{"compound": "Ca4SiI2Br2", "space_group": "P-42m", "method": "HSE06 hybrid DFT", "remark": "doubtful: it includes the strain energy of another functional's geometry", "mixing energy relative to Ca4SiBr4 and Ca4SiI4 in the P-43m structure [meV/atom]": 0.205}